DFT results

With PET-OMat-S (machine-learned potential), we obtain for tin at the chromium position in trigonal Ti₂CrN₃ in P3̄m1, #164 (1 of 4 replaced) a substitutional energy of 3.62 eV. Calculations on an atomically thin sheet of monoclinic Sn₃S₅Se in Cm, #8 (number of layers: 1) with PBE+D3(BJ) yield a mean NN distance of 2.596 Å, a vertical height h between the lowest and highest atoms of 3.149 Å, an a-axis lattice constant of 3.693 Å and a unit-cell parameter b of 19.15 Å. Calculations on the (101̄0) surface plane of NiAs-type titanium monosulfide (8.3 Å thin film) with PBE yield a work function Φ of 3.65 eV. Calculations on the (101) surface plane of tetragonal KFe₂As₂ in I4/mmm, #139 (7.2 Å thin film) with PET-OMat-S (machine-learned potential) yield a surface formation energy of 0.80 J/m². Calculations on monoclinic HfTiN₂Br₂ in P2₁/m, #11 with r2SCAN+rVV10 yield a calculated VBM–CBM gap of 1.46 eV. With MACE-MPA-0 (machine-learned potential), we obtain for the (112̄0) surface plane of hexagonal Sr₂Ag₂AsPb in P6̄m2, #187 (4.7 Å thin film) a surface formation energy of 0.57 J/m². With PBE+D3, we obtain for a sheet of Bi3SbTe6 in Cm (2 layers) (remark: doubtful) an ionization potential of 4.86 eV. Calculations on monoclinic In₆Al₂P₆SbAs in Cm, #8 with PBEsol yield a mean nearest-neighbour (NN) distance of arsenic for a coordination number of 4 of 2.587 Å and a mean nearest-neighbour (NN) distance of antimony for a coordination number of 4 of 2.706 Å. With r²SCAN, we obtain for monoclinic sodium orthoantimonate (Na₃SbO₄) in P2/c, #13 a calculated largest energy gap near the Fermi level of 3.025 eV and a calculated energy gap between occupied and unoccupied states of 3.025 eV. With vdW-DF-C09, we obtain for the (101̄0) surface plane of rhombohedral NaLaTe₂ in R3̄m, #166 (7.9 Å thin film) an electron affinity of 3.58 eV. Calculations on the (110) surface of Mg2SO in P4/mmm (9.7 Å film) with PBE yield a calculated direct band gap of 3.127 eV. Experimentally, the (0001) surface of Ru (P63/mmc) has a work function of 5.52 eV (single crystal, (0001) face, photoemission). Calculations on the (0001) surface plane of hcp ruthenium (12.9 Å thin film) with PBE yield a work function Φ of 5.02 eV. Calculations on orthorhombic Ti₃SiO₈ in Immm, #71 with PBEsol yield a harmonic average of the effective mass of holes over crystal directions of 1.903 m_0 and an enthalpy of mixing ΔH_mix from the P42/mnm end members TiO₂ and SiO₂ of 40.99 meV atom⁻¹. Calculations on trigonal GeSiCSn in P3m1, #156 with PBE yield a mean atomic volume of 19.0 Å³/atom. Calculations on phosphorus at the silicon position (site 1 of 2) in 4H-silicon carbide in P6₃mc, #186 (+1% biaxial strain in the (0001) plane, 1/16 doping) with PET-OMat-S+D3(BJ) (machine-learned potential) yield a substitutional energy of 0.99 eV. With PBE, we obtain for the (110) surface plane of half-Heusler TiNiSi (9.9 Å thin film) (remark: doubtful: the gap is so narrow that the bands may be crossed or inverted) a calculated VBM–CBM gap of 0.04 eV. Calculations on a sheet of NbSeTe in P63mc (5 layers) with PBE+D3(BJ) yield a mean NN distance of 2.656 Å, a vertical height h between the lowest and highest atoms of 29.81 Å and a mean interlayer d-spacing of 6.570 Å. Calculations on orthorhombic CuInAl in Fmmm, #69 with PET-MAD-S 1.6 (machine-learned potential) (remark: without LO-TO splitting) yield a maximum zone-center phonon frequency (no LO-TO splitting) of 247 cm-1. Calculations on antimony at the tin position in trigonal ZrSnSSe₃ in P3m1, #156 (1 of 4 replaced) with r2SCAN+D3(BJ) yield a substitutional energy of 0.82 eV. Calculations on the (112̄0) surface plane of CuPt-ordered In₂SbAs (6.7 Å thin film) with PBEsol yield an electron affinity of 4.54 eV. Calculations on monoclinic VW₂Si₆ in C2/m, #12 with PBEsol yield an a-axis lattice constant of 11.89 Å, a unit-cell parameter b of 4.489 Å, a unit-cell edge length c of 4.498 Å, a density ρ of 8.273 g/cm3, a mean NN distance of 2.542 Å and a β angle of the conventional unit cell of 101.0 °. Calculations on a neutral magnesium-on-tin antisite defect in rhombohedral magnesium tin nitride (MgSnN₂) in R3m, #160 (calculated in a cell of 28 atoms) with HSEsol yield a calculated energy gap between occupied and unoccupied states of 0.569 eV, a net spin magnetic moment per cell of 2 μ_B and a maximum local spin moment of 0.883 μ_B. With PBE, we obtain for orthorhombic Al₂NP in Pmc2₁, #26 a mean atomic volume of 15.0 Å³/atom. Calculations on monoclinic TaNbN in Cm, #8 with PBE yield an electronic density of states near the Fermi level (within about 0.4 eV) of 0.385 states/eV per atom.